| Formula | Case | Functional | Remark | Mean length of the stretching bonds [Å] |
|---|---|---|---|---|
| H-covered Si(001)-2×1 | band of the Si-H stretch of SiH2 bonded to two Si (4 modes per cell) at the reacting site before the step H* + H* → H2(g) (with both atoms from the first of two neighbouring top atoms that aren't dimerised (SiH-H and SiH-H); each site atom also has an outer H), 2.4 nm² cell | PBEsol | - | 1.505 |
| α-cristobalite SiO2(101) with 4.9 single silanols per nm² | band of the Si-O stretch of OH bonded to Si (mixed with the motion of the slab's own bonds; bend of OH bonded to Si; the higher in wavenumber of 2 such; one mode per cell) at the reacting site after the step O-H* + HfCl4 → O-HfCl3* + HCl, 1.6 nm² cell | rev-vdW-DF2 | the product may have lower forms | 1.633 |